compound  case  theory  remark  Cl 2p3/2 binding energy (referenced to the vacuum level of the adsorbate-free surface, calibrated to one measured line) [eV]
surface-fluorinated monoclinic HfO2(001) bearing 7.6 bridging fluorine atoms per square nanometer  Cl atom (bonded to Cl) of intact adsorbed Cl2, areal coverage of 0.95 per square nanometer  r²SCAN ΔSCF on r²SCAN+rVV10 geometries  its lab check passed, but had no case like this; one of several forms of this termination; the surface is metastable, as it has a lower form; less sure, as electrons probably drifted into a level that the hole pulls down  205.81